First-principles data

Within PET-MAD-S 1.6 (machine-learned potential), Cu2LiNa3As2 [No. 6] is found to have a G_VRH of 17.78 GPa, a polycrystalline Young's modulus (Hill) of 45.03 GPa, a maximum phonon frequency at Γ (simulation cell) of 295.9 1/cm, a Na2CuAs–Li2CuAs mixing energy (Cmcm endmembers as reference) of 18.79 meV per atom, a Voigt-Reuss-Hill Poisson ratio ν_VRH of 0.266 and a longitudinal acoustic velocity (polycrystalline average) of 3.860 km/s. Within DFT-PBEsol, Ir3Ti2Zr3 [No. 193] is found to have an E_f of -0.79 eV/atom. Sn2Zn2Ca [No. 139] was studied in WC (remark: doubtful: it includes the strain energy of another functional's geometry), where its E_f equals -0.26 eV/atom. Si substituting for C in Nb2CN [P-6m2] (1 in 8) was studied in DFT-PBEsol, where its density of states N(E) averaged over approximately EF ± 0.4 eV equals 0.404 states/eV per atom. VNbGa4P2O16 [No. 82] was studied in DFT-HSE06, where its calculated band gap equals 5.58 eV. Within DFT (LDA), a Ga_i^{×} center in Ga2Ni4YLa [No. 187] (32-atom simulation cell, with respect to the elemental phases) (remark: doubtful: it includes the strain energy of another functional's geometry) is found to have a formation energy E_f of -0.07 eV. Within DFT-r2SCAN, the (010) Li2KAs surface [No. 59] (t_film = 9.9 Å) is found to have a γ_surf of 0.43 J m⁻². Within DFT-HSE06, ordered In0.75Ga0.25Sb [No. 8] is found to have a calculated HOMO-LUMO energy gap ΔEHL of 0.190 eV. Within DFT-HSE06, diplutonium trioxide [No. 164] is found to have a magnetization M of 2.00 μB/atom. Within DFT-HSE06, the (101) AlBaGeF surface [No. 129] (t_film = 3.9 Å) is found to have an EA of 2.28 eV. An O_i^{×} center in Zr3HfSb2As2 [No. 156] (32-atom simulation cell, with respect to the elemental phases) was studied in DFT-PBEsol, where its formation energy E_f equals -1.86 eV. Within DFT-PBEsol, CSi3 [P-4m2] is found to have a calculated band gap of 0.00 eV. Within DFT-PBEsol, a (10-10) film of Hf6CuTe2 (about 13 Å thick (on the ordered crystal's own axes), with Zr for the outermost Hf) is found to have a mean distance to the closest neighbouring atom of 2.765 Å, a distance between the outermost atomic planes of 11.23 Å and a minimum distance d_min from a substitution site to any atom in the rest of the slab of 2.860 Å. Within DFT-r2SCAN, the (010) surface of Co5NiGa6 [Cmmm] (6.0 Å film) is found to have a calculated band gap of 0.00 eV. Within r2SCAN+rVV10, a Ga_Fe^{×} center (site 2 of 2) in GaFe6Mn [No. 187] (24-site supercell) is found to have a density of states N(E) averaged over approximately EF ± 0.4 eV of 0.645 states/eV per atom, a spin polarization ratio near the Fermi energy of -48.66 %, a total spin moment per cell of 57.38 μ_B and a maximum spin magnetic moment on a single atom of 3.830 μ_B. Ge substituting for In in InNbO4 [Pnc2] (1 in 4) was studied in DFT (LDA), where its calculated width of the largest electronic gap close to EF equals 2.865 eV and its calculated HOMO-LUMO energy gap ΔEHL equals 0.000 eV. Mn substituting for Co (site 1 of 2) in C14 TaCo2 [P63/mmc] (1 in 24) was studied in DFT-HSE06 (remark: doubtful: the cells may be in different spin or electronic states, so their differences needn't come from the stated change), where its density of states N(E) averaged over approximately EF ± 0.4 eV equals 0.517 states/eV per atom, its spin polarization ratio near the Fermi energy equals 15.80 %, its total spin moment per cell equals 52.14 μ_B and its maximum spin magnetic moment on a single atom equals 3.595 μ_B. Within DFT-PBEsol, MgHf2In3 [Cmmm] is found to have a density of states N(E) averaged over approximately EF ± 0.2 eV of 0.372 states/eV per atom, a G_VRH of 53.80 GPa, a polycrystalline Young's modulus (Hill) of 134.8 GPa, a Voigt-Reuss-Hill Poisson ratio ν_VRH of 0.252, a longitudinal acoustic velocity (polycrystalline average) of 4.107 km/s and a transverse sound velocity vt of the polycrystalline aggregate of 2.364 km/s. RuV3Nb2 [No. 65] was studied in DFT-PBEsol, where its density of states N(E) averaged over approximately EF ± 0.4 eV equals 0.957 states/eV per atom and its Nb5Ru–V5Ru mixing energy (Cmmm endmembers as reference) equals 54.91 meV per atom. Within PET-OMAD-S (machine-learned potential), a V_Pd^{×} center in Pd2TiSc [No. 123] (32-atom simulation cell, with respect to the elemental phases) is found to have a formation energy E_f of 2.07 eV. Within SevenNet-l3i5 (machine-learned potential), a V_N^{×} center (next to 2 Al and 4 Sc) in Al2Sc3YN6 [No. 12] (36-atom simulation cell, with respect to the elemental phases) is found to have a formation energy E_f of 3.12 eV. Within r2SCAN+rVV10, the (10-10) Ni2Ti surface [No. 194] (t_film = 4.1 Å) is found to have a work function Φ of 4.13 eV. VSe5 [Cmcm] was studied in r2SCAN+rVV10, where its magnetization M equals 0.17 μB/atom. TaNa2RbSe4 [No. 121] was studied in DFT-r2SCAN, where its effective mass of electrons equals 1.04 mₑ.